DFT results

When the band of the twist of SiH2 bonded to two Si (one mode per cell) at the reacting site before the step Cl* + H* → HCl(g) (with both atoms from the first of two neighbouring top atoms that aren't dimerised (SiH-Cl and SiH-H); each site atom also has an outer H) on otherwise H-covered Si(001)-2×1 (2.4 nm² cell) is calculated with rev-vdW-DF2, the harm. freq. is 578 cm⁻¹.
When Ca-doped tetragonal (P42/nmc) HfO2 with Ca on 3.12% of cation sites and compensating vacancies on 1.56% of O sites (stress-free, one quasi-random Hf31CaO63 cell) is calculated with r2SCAN+rVV10, the effective coordination number of calcium is 6.6, the average length of bonds to Ca is 2.325 Å, the effective coordination number of hafnium is 6.6, the average length of bonds to Hf is 2.134 Å, the effective coordination number of oxygen is 3.3 and the average length of bonds to O is 2.137 Å.
When a nearest-neighbor C(O)–Si(Al) pair in alpha-Al2O3 (charge -1, C1 symmetry, local vibrational mode: the highest of 2, mainly a stretch of Si-C) is calculated with r²SCAN (remark: its lab check passed, but had no case like this), the harm. freq. is 1132 cm⁻¹, the ω_harm (defect ²⁸Si → ³⁰Si) is 1128 cm⁻¹ and the vibrational frequency in the harmonic approximation with the defect's C labelled as ¹³C rather than ¹²C is 1096 cm⁻¹.
When the gas-phase reaction Al(N(CH3)2)2I → Al(N(CH3)2)I + N(CH3)2 is calculated with rev-vdW-DF2//PBE0-D3(BJ) (remark: not checked against measurements), the enthalpy of reaction at 298 K is 344.1 kJ mol⁻¹.
We ran B2GP-PLYP-D3(BJ)//ωB97X-D3(BJ) on gaseous MgCl(OMe) (name: chloro(methoxo)magnesium) (remark: not checked against measurements) and found that its first vertical ionization energy is 10.06 eV, its AIE is 9.58 eV, its EA_v is 0.17 eV, its adiabatic electron affinity is 0.67 eV and its VDE of the anion is 1.57 eV.
We ran PBEsol on the asymmetric 27.8° grain boundary (2 -8 7)/(-10 4 1) (Σ13) in fluorite CoSi2 (remark: not checked against measurements; a lower structure may exist) and found that its γ_GB is 1.29 J/m^2.
We ran TASK on r2SCAN geometries on crystalline GaAs (F-43m) containing 6.25 Cd_Ga impurities per hundred Ga sites (1.4×10²¹ cm⁻³) (periodic array of neutral dopants, at the undoped r2SCAN lattice, no spin-orbit coupling) (remark: not checked against measurements) and found that its folding-corrected band slope dE/dk at the Fermi surface relative to the undoped band's is 0.95, its spectral weight of the unfolded band at the Fermi surface is 76 %, its fraction of the band's weight on cadmium at the Fermi surface is 6.1 % and its contribution of the replaced host atom to the band at the Fermi surface before doping is 1.7 %.
We ran r²SCAN on an O atom (bonded to 1 In, 1 Ga and 1 Zn; 3.61 Å from the defect) at an O vacancy holding two H (charge 0; as two H on metals; the missing O was bonded to 1 Ga and 2 Zn; nearest metals Ga at 1.8 Å, Zn at 2.0 Å, Zn at 2.8 Å, In at 2.9 Å and Ga at 3.7 Å) in low-density a-InGaZnO4 (ρ = 4.75 g/cm³) (remark: such values missed their lab check; a learned potential made the glass) and found that its C_Q(¹⁷O) is 4.30 MHz and its quadrupole asymmetry parameter η is 0.62.
We ran ωB97M-V//ωB97X-D3(BJ) on the gas-phase dissociation Te(NMe2)⁺ → Te⁺ + NMe2 (remark: not checked against measurements; spin-contaminated) and found that its energy change on dissociation at 0 K is 3.31 eV.
We ran PBEsol (partly with r2SCAN force constants) + T-matrix and Boltzmann transport on Sr on Ga's site in wurtzite GaN (P63mc) (charge -1, no free-carrier scattering, 1e20 defects/cm³, 300 K, relaxation-time approximation) (remark: the same calculation in r2SCAN missed its lab check on dopants that give free carriers; the defect's scattering is probably a little low; from a small supercell, whose images affect the defect strongly) and found that its vibrational frequency below which modes carry 50% of the phonon heat flux is 2.6 THz and its Λ_ph at 50% cumulative κ_ph is 160 nm.
When Cu(Al) in Cu3Al (Pmmn) (with the a axis shorter than b) is calculated with r²SCAN, the relaxation volume in a 192-site supercell is -2.4 Å3, the separation between the defect atom and its nearest Cu neighbour is 2.55 Å and the Bader charge of the Cu defect atom is 0.01 e.
We ran TASK on a threefold-coordinated Si atom with one dangling bond and three Si neighbours, near the interface between Si2N2O and Si(001) (1.0 Å into the Si from interface 2) (remark: one site in one model; shallow levels aren't counted) and found that its preferred charge state for a Fermi level at the Si valence-band edge is 0.00 e and its most stable charge state for a Fermi level at the Si conduction-band edge is -1 e.
We ran transition-state theory on ωB97M-V//r2SCAN+rVV10 on the reaction O-H* + Ru(dmbd)(CO)3 → O-Ru(CO)3(dmbd·H)* (Ru(dmbd)(CO)3 = tricarbonyl(2,3-dimethylbutadiene)ruthenium) on hydroxylated monoclinic ZrO2 (-111) surface with a bridging OH density of 4.5 nm⁻² (1.33 nm² cell, gas at 10 Pa) (remark: r2SCAN+rVV10 missed its lab check on sticking probabilities; a higher saddle may lie on the way; a lower path may exist; with estimated vibrations) and found that its log10 of the forward rate constant from the adsorbed state (s⁻¹) at 250 °C is -5.6.
We ran r2SCAN on r2SCAN+rVV10 cells on a-ZnSnO3 (remark: a learned potential made the glass) and found that its static dielectric constant is 15.03 and its electronic dielectric constant is 4.12.
We ran r²SCAN on migration of the F interstitial in Ni3Si (Pm-3m) (at the highest saddle for diffusion in three dimensions, F next to 4 Ni and 2 Si) and found that its shortest fluorine-nickel distance is 1.85 Å, its shortest fluorine-silicon distance is 2.21 Å, its distance from F to the nearest ideal Ni lattice site is 1.27 Å and its jump length λ of the fluorine atom is 1.93 Å.
When the aqueous conversion of [Ti(H3SiO4)(OH)5]²⁻ (octahedral, singlet, ligand bound by 1 O, protonated at O ×3) to [TiO(H3SiO4)(OH)3]²⁻ (square pyramidal, singlet, ligand bound by 1 O, protonated at O ×3) (balanced by liquid water; ligand, in any protonation state: silicate) is calculated with r2SCAN-D4/SMD//B3LYP-D4 with no outer waters (remark: not checked against measurements), the standard Gibbs energy change (ΔG°, 25 °C) is -11.3 kJ mol⁻¹.
We ran PBEsol on HSE06 geometries on F on O's site next to Mg on In's site in bixbyite In2O3 (Ia-3) (charge +1, spin 1/2, on the In site with 6 O at a mean 2.18 Å, about C1 symmetry, nucleus: Mg with 5 O at 2.07 to 2.22 Å and 1 F at 2.14 Å, part of the defect, 2.22 Å from the atom with the most spin) and found that its ²⁵Mg quadrupolar coupling constant C_Q is 6.28 MHz and its Voronoi spin population of the atom is -0.003 electrons.
We ran r2SCAN with half a core hole on an O atom (neighbours Ga at 1.81 Å (which has 4 O), In at 2.08 Å (6 O), In at 2.17 Å (5 O)) in a-InGaZnO (In:Ga:Zn = 3:1:1) (defect-free, quenched sample 4, 1 eV broadening, energy scale calibrated to ZnO's measured peak) (remark: such values missed their lab check; a learned potential made the glass) and found that its O K-edge onset energy (σ = 0.25 Mb) is 531.44 eV, its O K-edge absorption centroid position in the 528–548 eV window is 538.80 eV, its O K-edge XAS peak position (1st of 3 peaks) is 534.2 eV, its energy of the 2nd of 3 peaks in the O K-edge XANES is 539.5 eV and its energy of the 3rd of 3 absorption maxima at the oxygen K edge is 541.8 eV.
We ran PBE0-D3(BJ)//ωB97X-D3(BJ) on gaseous GeH3(SMe) (name: (methanethiolato)germane) (remark: not checked against measurements; the ion is at best metastable) and found that its adiabatic electron affinity is -0.20 eV and its VDE of the anion is 1.31 eV.
When Na(Zr) in ordered Hf0.5Zr0.5O2 (Cmmm) is calculated with r2SCAN with HSE06 band edges + a polaron self-interaction correction (remark: a charge may not be stable), the zero-phonon line (ZPL) for electron capture at q = -2 is 4.25 eV, the Franck-Condon shift d_FC for capture of an electron by a center of charge -2 is 1.40 eV, the avg. phonon energy (e⁻ capture at q = -2) is 51 meV, the lower-bound estimate of the Huang–Rhys parameter S for electron trapping in charge state -2 is 27.4, the classical electron capture barrier for charge state -2 is 1.46 eV and the emission linewidth at 300 K for electron capture by the -2 charge state is 0.72 eV.
When Ca(Sr) in ferroelectric SrBi2Ta2O9 (with the pure elements as reservoirs) is calculated with r2SCAN with HSE06 band edges (remark: not checked against measurements), the formation energy with the Fermi level at midgap is 0.11 eV and the q minimizing the formation energy E_f(q) at E_F = E_g/2 above the VBM is 0.00 e.
We ran r2SCAN (VASP) on Si on Sb's site at the intrinsic stacking fault on (111) in AlSb (F-43m) (charge -1) (remark: not checked against measurements; uncertain by about 0.005 eV from the potential step across the fault) and found that its dopant segregation energy at the site closest to the fault plane, taken from the side of the polar fault with the lower dopant energy, negative values meaning segregation is favored is 0.040 eV and its dopant segregation energy at the most favorable site near the fault, taken from the side of the polar fault with the lower dopant energy, negative values meaning segregation is favored is 0.012 eV.
When the aqueous cleavage of the Si-O bond of Si(OH)3-OZr(OH)3 (a cluster model of a silicate of Zr) by F⁻ (3 further explicit waters, etchant at 1 mol/L, associative path) is calculated with ωB97M-V/SMD//B3LYP-D4 (remark: this method missed its lab check; includes the metal's uptake of water; the metal may hold too few waters; forms with a further bridge, which can be much lower, were left out), the relative Gibbs energy of the pre-reactive complex (25 °C, separated reactants as zero) is -42.7 kJ mol⁻¹, the first transition-state free energy referenced to the reactants at infinite separation (silicon–fluorine bond formation, 25 °C) is 25.3 kJ mol⁻¹, the Gibbs free energy of the intermediate (adduct) relative to the separated reactants at 25 °C is -10.0 kJ mol⁻¹, the free energy of the second transition state (Si–O bond breaking) relative to the isolated reactants at 25 °C is 12.2 kJ mol⁻¹ and the G(product complex) − G(separated reactants) at 25 °C is -9.5 kJ mol⁻¹.
When Ga(Hf) in 1T-HfS2 is calculated with r2SCAN+rVV10 with HSE06 band edges (remark: this method missed its lab check), the (-/+) thermodynamic transition level above the valence band edge is 0.17 eV and the (-/+) thermodynamic transition level below the conduction band edge is 1.69 eV.
We ran r2SCAN + Boltzmann transport with a constant mean free path on Au2ScAl (Fm-3m) (r2SCAN structure) (remark: this method missed its lab check) and found that its initial slope dρ_H/dB of the ordinary Hall resistivity at 295 K (negative if electron-like) is 1.26 ×10⁻¹⁰ m³/C.
When W on Si's site in 3C-SiC (F-43m) (in its lowest form at each charge) is calculated with HSE06 (remark: not checked against measurements), the minimum eigenvalue of the elastic dipole tensor P(q = +1), electron chemical potential at the VBM (positive for a defect that expands the host) is 8.2 eV, the elastic dipole tensor, middle principal component, q = +1, E_F at VBM, positive if the defect expands the lattice is 8.2 eV and the largest principal value of the elastic dipole tensor in charge state +1 with the Fermi level at the VBM (positive for lattice expansion) is 11.8 eV.
We ran r2SCAN on r2SCAN+rVV10 geometries on a surface Ru atom (bonded to 9 Ru, and to 2 C of the adsorbate; 0.1 Å above the adsorbate-free surface's top heavy atom) beside intact adsorbed hexafluorobutadiene on bare Ru(0001) (coverage 0.99 per nm²) and found that its Bader charge on Ru in the ground state is 0.07 e and its Bader charge on Ru in the core-hole state, including the charge of the hole is -0.24 e.
When ScNiP (Pnma) (r2SCAN structure, axes b < a < c) is calculated with PBEsol (remark: its Fermi surface is small, so slight doping could change this greatly), the areal ballistic conductance for transport normal to the (111) plane is 0.0422 ×10¹⁵ S/m².
When single Mo atom on a freestanding h-BN sheet, one layer thick, with a divacancy is calculated with rev-vdW-DF2 on r2SCAN+rVV10 geometries (remark: the same calculation in r2SCAN+rVV10 missed its lab check), the binding strength at the deepest site, measured from the isolated atom (positive if bound) is 8.00 eV, the transition-state energy for penetration relative to the free atom is -6.57 eV, the ΔE at the most stable site, relative to an adatom on the defect-free sheet is -7.74 eV and the transition-state energy for passing through the sheet, relative to an adatom on the pristine sheet is -6.31 eV.
We ran LAK ΔSCF on r2SCAN geometries on a Ti atom (bonded to 1 H at 1.97 Å and 5 N at 2.02 to 2.17 Å; bonded to the added H; 4.1 Å into the electrode from the electrode's outer plane) at interstitial H (2.7 Å into the electrode from the electrode's outer plane) in a stack of O-enriched TiN(001)/monoclinic HfO2(010)/TiN(001) heterostructure (O excess of 3.7 nm⁻²) (remark: atoms' shifts narrowly missed their lab check; one small model of the interface) and found that its titanium 2p3/2 photoelectron binding energy E_b below the Fermi level, calibrated to one experimental reference line is 454.66 eV and its Ti 2p CLS vs. the average BE in the defect-free electrode interior is -0.18 eV.
When polar orthorhombic (Pca21) Hf0.5Zr0.5O2 with Sr on 3.12% of the cation sites and compensating vacancies on 1.56% of the O sites (stress-free, one quasi-random Zr16Hf15SrO63 cell) is calculated with r2SCAN+rVV10, the one third of the trace of the static dielectric tensor at fixed strain is 23.1, the low-frequency dielectric constant along [100], the long axis, at constant strain is 20.3, the static relative permittivity ε_r along the b axis at constant strain is 24.3 and the static dielectric tensor component ε_33 at fixed strain, with 3 along the polar axis c is 24.8.
We ran PBEsol on the Ti vacancy on Si/Ti-terminated C49 TiSi2(001) (ideal cut) (remark: the same calculation in r2SCAN missed its lab check on pure metals' adatoms; a lower path may exist; a lower form of the defect may exist; may not be converged with the cell's size; this ideal face wouldn't be stable in equilibrium) and found that its Q_∥ (E_f + E_m) for diffusion parallel to [100], stoichiometric crystal at 300 °C is 3.35 eV.